When a (132)-oriented Ta7Nb8IrC16 surface [#2] is calculated with r²SCAN, the surface energy is 1.6 J/m².
We ran r²SCAN on a (111)-oriented HfNiBi surface [#216] (slab: large) and found that its adsorption energy of H by r2SCAN is -0.866 eV.